Calculated properties

When trigonal PbMnTeO₆ in P312 is calculated with r2SCAN+U, the formation energy is -1.5 eV per atom.
When hexagonal LiPdAu₂Sn₄ in P6₃mc is calculated with r2SCAN, the ρ is 9.27 g/cm³, the decomposition energy (negative if stable) is -1 meV atom⁻¹, the cohesive energy of the solid is 3.53 eV per atom and the total density of states (TDOS) at EF is 0.302 per eV per atom.
We ran r2SCAN+rVV10 on Ca3CdS4 in Pm-3m and found that its atomic volume is 22 Å³/atom.
When MgZn(CN2)2 in R-3m is calculated with HSE06, the K_HSE06 is 111 GPa, the G_HSE06 is 32 GPa and the HSE06 Young's modulus is 88 GPa.
When tetragonal SrFe₄B₄ in P4₂/n is calculated with r2SCAN, the net magnetic moment μ is 0.0 μB per atom.
When hexagonal Mo₂P₃ in P6₃/mmc is calculated with r2SCAN, the net magnetic moment μ is 0.0 μB per atom.
When CsPbBiBr6 in P21/m is calculated with r2SCAN+rVV10, the ρ is 5.31 g/cm³, the decomposition energy (negative if stable) is 48 meV atom⁻¹ and the cohesive energy of the solid is 2.87 eV per atom.
When triclinic (As₄S₄)₂(SBr₂) in P1 is calculated with r2SCAN+D4, the formation energy is -0.1 eV per atom.